According to DFT (LDA), a (001)-stacked superlattice of perovskite-structured BaTiO3 and BaZrO3 (alternating 1 and 1 cation planes, zero stress) (remark: not checked against measurements) has an energy relative to 0.5 perovskite BaTiO3 + 0.5 perovskite BaZrO3 of 48.1 meV per formula unit.